{"formula": "In3 Mg1 Te8 Y3", "sg": "R-3m, rhombohedral", "xc": "r2SCAN+rVV10", "energy of formation [eV per atom]": -1.01}